formula & symmetry & system & method & remark & result \\
\hline
intermetallic CuIn2Sn2 & C2/c, monoclinic & - & GGA-PBEsol & - & volume per atom 22.8 A^3/atom \\
intermetallic NiCuZn4 & P6/mmm, hexagonal & - & GGA-PBE & - & volume per atom 13.3 A^3/atom \\
HgZnSe2 (mercury zinc selenide) & P3m1, trigonal & (10-10) in-plane biaxial strain of +1.6%, no out-of-plane cell relaxation & GGA-PBEsol & - & E_strain 4.855 meV atom⁻¹; mean biaxial stress (tension positive) 1.937 GPa \\
wurtzite InSb & P63mc, hexagonal & P = 0.5 GPa & GGA-PBE & - & frequency of the lowest Γ-point optical mode (negative values denote imaginary frequencies) 24.40 cm^-1 \\
SmMn2Si2 & I4/mmm & -3% biaxial strain in the (001) plane, other dimensions held & MACE-MPA-0 (machine-learned potential) & without LO-TO splitting & maximum zone-center phonon frequency (no LO-TO splitting) 373 cm^-1 \\
GdLaRu4Si4 & Cmmm & - & revPBE & - & electronic DOS in a window of about ±0.2 eV centered on the Fermi energy 0.491 states/eV per atom; spin polarization near the Fermi level -1.55 %; largest on-site spin moment 7.122 Bohr magnetons \\
ZrPt2Se6 & P-3m1 & -2.4% biaxial strain in the (0001) plane & GFN1-xTB (tight binding) & doubtful: it relaxed to a cell whose proportions differ from the given one's by over 8% & electronic DOS in a window of about ±0.2 eV centered on the Fermi energy 0.721 states/eV per atom; E_strain 7.994 meV atom⁻¹; mean biaxial stress (tension positive) -2.713 GPa \\
CdHg3Zn2S6 (cadmium mercury zinc sulfide) & P3m1, trigonal & - & HSE06@PBE & - & calculated bandgap 1.09 eV \\
InAs (indium arsenide) & P4/nmm, tetragonal & - & PBE+D3(BJ) & - & avg. Fermi velocity vF 5.092 10⁵ m/s; Drude ħω_p (rms average over x, y and z) 3.057 eV; bare in-plane plasma frequency ωp,ab 3.431 eV; product of resistivity and electron mean free path, averaged over directions 35.95 10⁻¹⁶ Ω m²; in-plane ρλ product 31.98 10⁻¹⁶ Ω m² \\
Nb3HfO8 (niobium hafnium oxide) & Immm, orthorhombic & - & GGA-PBEsol & - & calculated bandgap 0.00 eV \\
MoS2Se2Sn & P3m1, trigonal & - & rev-vdW-DF2 & - & volume per atom 21.4 A^3/atom \\
Al2NP & Pmc21, orthorhombic & - & PET-MAD-S 1.6 (machine-learned potential) & without LO-TO splitting & maximum zone-center phonon frequency (no LO-TO splitting) 659 cm^-1 \\
ZrNF & F-43m & - & GGA-PBEsol & - & frequency of the lowest Γ-point optical mode (negative values denote imaginary frequencies) 258.7 cm^-1; one-third of the trace of the high-frequency dielectric tensor 6.832 \\
MgAgB2 (magnesium silver boride) & P-6m2, hexagonal & P = 6 GPa & r²SCAN & - & electronic DOS in a window of about ±0.2 eV centered on the Fermi energy 0.255 states/eV per atom; avg. Fermi velocity vF 8.381 10⁵ m/s \\
BeCd2S2Se & Imm2, orthorhombic & - & GGA-PBEsol & - & volume per atom 21.7 A^3/atom \\
MgPdF4 & Cmmm & +1% biaxial strain in the (010) plane & PET-MAD-S 1.6 (machine-learned potential) & - & E_strain 1.569 meV atom⁻¹; mean biaxial stress (tension positive) 1.965 GPa \\